Calculated properties

| formula | space group | case | functional | remark | result |
|---|---|---|---|---|---|
| LaBiO₄ | P2₁/c | F_O defect (site 4 of 4), 1-in-16 replacement | SevenNet-l3i5 (machine-learned potential) | - | substitution energy -2.1 eV |
| tolbachite (CuCl₂) | - | 2D form, 2L | rev-vdW-DF2 | - | density of states within about 0.2 eV of the Fermi level 0.397 states/eV per atom; spin polarisation near the Fermi level -21.22 %; largest spin moment on one atom 0.461 μB |
| Cd10SSe5Te4 | P1 | As substituting for Te (site 1 of 4), 1 in 8 | r2SCAN0 | - | calculated gap between filled and empty levels 0.000 eV |
| W3ReS2Se6 | Pm | neutral W vacancy (site 1 of 3), 24-atom cell, from the pure elements | HSE06 hybrid DFT | doubtful: it includes the strain energy of another functional's geometry | formation energy 5.6 eV |